Calculated properties

| Formula | Case | Method | Calculated bandgap energy [eV] |
|---|---|---|---|
| CrBr2Cl | two-dimensional structure | DFT (PBE) | 1.75 |